First-principles data

Within r2SCAN, Sn interstitial in a-LaAlO₃ (charge: +2, configurational average over supercells) (remark: a learned potential made the glass) is found to have a Bader charge on the tin (Sn) atom before migration of 1.33 e, a M_tot at the migration IS of 0.0 μB, a distance between Sn and the closest neighboring atom in the initial configuration for migration of 2.05 Å and an E_strain(IS) of the amorphous host, migration of 4.38 eV.

Within r2SCAN, Sn migration by the vacancy mechanism in NbN [P-6m2] (on Nb's site, paired with a vacancy of Nb) is found to have a Bader charge of Sn in the lowest-energy configuration of 1.24 e, a magnetic moment of Sn in the lowest-energy state of 0 μB, a defect-induced volume change upon relaxation, lowest-energy state of 0.5 Å^3 and a d_min(Sn-N) in the lowest-energy configuration of 2.21 Å.

Snᵢ diffusion in Ti₃SiC₂ [P6₃/mmc, No. 194] was studied in r2SCAN, where its q_Bader(Sn) at the transition state equals -0.54 e, its local magnetic moment on Sn in the transition state equals 0 μB, its saddle-point relaxation volume equals 19.9 Å^3, its shortest Sn–Ti separation in the transition-state geometry equals 2.59 Å, its shortest Sn–Si separation in the transition-state geometry equals 2.64 Å and its shortest Sn–C separation in the transition-state geometry equals 3.24 Å.

Within r2SCAN on r2SCAN+rVV10 geometries, a surface Sn atom (bonded to 5 O, and to O of the adsorbate; 2.0 Å below the adsorbate-free surface's top heavy atom) beside the adsorbed product of the step OH* + MeSO3H → O3SMe* + H2O on hydroxylated rutile SnO2(110), with 4.7 terminal OH and 4.7 bridging OH per nm² (coverage 0.78 per nm²) (remark: the product may have lower forms) is found to have a ground-state QTAIM charge of Sn of 2.60 e and a QTAIM charge of Sn in the presence of the core hole, including the hole's charge of 2.92 e.

Sn on Ta's site in TaC [Fm-3m] was studied in r2SCAN, where its Bader charge on Sn equals 1.83 e, its atomic magnetic moment of tin equals 0 μB, its defect relaxation volume equals 4.4 Å^3 and its shortest Sn-C interatomic distance equals 2.26 Å.

Within r2SCAN on r2SCAN+rVV10 geometries, a Sn atom (in Cl2Sn; bonded to 2 Cl, and to Co of the surface) of reacted SnCl4 (split into Cl2Sn (on Co and Si) and 2 × Cl (on Co and Si)) on bare CoSi₂(111) slab whose topmost trilayer is Si–Co–Si (coverage = 0.91/nm2) (remark: other products may be lower) is found to have a ground-state QTAIM charge of Sn of 0.87 e, a QTAIM charge of Sn in the presence of the core hole, including the hole's charge of 0.81 e and a Bader electrons gained by the adsorbate upon core-hole creation (overestimates the charge transfer) of 1.01.

Within r2SCAN, an extra Sn atom in amorphous Ti47N33O20 (relaxed from the largest voids, mean over sites) (remark: a learned potential made the glass) is found to have an atoms-in-molecules (AIM) charge on Sn at the saddle of the easiest diffusion jump of -0.29 e, a Sn Bader volume in the transition state for the lowest-barrier migration hop of 25.9 Å^3, an atomic magnetic moment of Sn at the saddle of the minimum-barrier hop of 0 μB and a closest-atom distance from Sn at the transition state of the lowest-barrier diffusion hop of 2.37 Å.

Within r2SCAN, vacancy-mediated Sn diffusion in AlRh [Pm3̄m, No. 221] (starting from an Sn_Rh–V_Rh pair, whose minimum-energy arrangement puts Sn on the Al sublattice) is found to have a q_Bader(Sn) at the transition state of -0.72 e, a local magnetic moment on Sn in the transition state of 0 μB, a saddle-point relaxation volume of 14.7 Å^3, a shortest Sn–Al separation in the transition-state geometry of 2.70 Å and a shortest Sn–Rh separation in the transition-state geometry of 2.83 Å.

Within r2SCAN on r2SCAN+rVV10 geometries, a Sn atom (in C4H13N2OSn; bonded to O and 2 N, and to 2 O of the surface) of the adsorbed product of the step O-Sn(NMe2)3* + H2O → O-Sn(NMe2)2(OH)* + HNMe2 (earlier: Sn(NMe2)4 binds at O-H and loses NMe2 as HNMe2) on hydroxyl-terminated bixbyite In₂O₃(111) with 3.4 bridging OH groups per square nanometer (coverage = 0.56/nm2) (remark: the product may have lower forms) is found to have a ground-state QTAIM charge of Sn of 2.28 e, a QTAIM charge of Sn in the presence of the core hole, including the hole's charge of 2.52 e and a Bader electrons gained by the adsorbate upon core-hole creation (overestimates the charge transfer) of 0.35.